DFT results

HfW3 in P4/mmm; PET-OMAD-S (machine-learned potential) (remark: without LO-TO splitting); top zone-centre optical mode: 210 cm^-1
Sc3Ni2Zn in P4/mmm; GGA-PBEsol (remark: without LO-TO splitting); top zone-centre optical mode: 271 cm^-1